Calculated properties

GGA-PBEsol run on tetragonal Br2PSbSr4 (No. 119), at 4 GPa (remark: without LO-TO splitting) finished: highest Γ-point phonon frequency = 265 cm-1
HSE run on rock salt scandium monosulfide (No. 225), -1.5% [001] uniaxial strain (remark: without LO-TO splitting) finished: highest Γ-point phonon frequency = 361 cm-1
GGA-PBEsol run on tetragonal rubidium potassium telluride (RbKTe) (No. 129) (remark: without LO-TO splitting) finished: highest Γ-point phonon frequency = 140 cm-1
HSE run on tetragonal Hf-Ru-In compound HfRu2In (No. 123) (remark: without LO-TO splitting) finished: highest Γ-point phonon frequency = 239 cm-1
r²SCAN run on orthorhombic vanadium iron boride (VFeB2) (No. 38), at 10 GPa (remark: without LO-TO splitting) finished: highest Γ-point phonon frequency = 839 cm-1
r²SCAN run on monoclinic PS3Sb2Sc6 (No. 12), in the unit cell of Sc6As2PS3 (remark: without LO-TO splitting) finished: highest Γ-point phonon frequency = 353 cm-1
GGA-PBEsol run on cubic Zr-In compound Zr7In (No. 225) (remark: without LO-TO splitting) finished: highest Γ-point phonon frequency = 166 cm-1
HSE12s run on CaInSeS (R3m) (remark: without LO-TO splitting) finished: highest Γ-point phonon frequency = 224 cm-1
r²SCAN run on Cs5AuO2Te (P4/mmm) (remark: without LO-TO splitting) finished: highest Γ-point phonon frequency = 570 cm-1
PET-MAD-S 1.6 (machine-learned potential) run on hexagonal Ca-Ru-Ga compound CaRu2Ga3 (No. 191) (remark: without LO-TO splitting) finished: highest Γ-point phonon frequency = 276 cm-1
PET-OMAD-S (machine-learned potential) run on tetragonal Sc-Ru-Tl compound Sc3Ru2Tl (No. 123), in the unit cell of Sc3Ru2Al (remark: without LO-TO splitting) finished: highest Γ-point phonon frequency = 351 cm-1
r²SCAN run on Ba2IrO4 (I4/mmm) (remark: without LO-TO splitting) finished: highest Γ-point phonon frequency = 551 cm-1